Calculated properties

When Ta₄Ti₃ (P6/mmm, no. 191) is calculated with SevenNet-l3i5 (machine-learned potential) (remark: without LO-TO splitting), the highest zone-center phonon frequency is 273 cm⁻¹.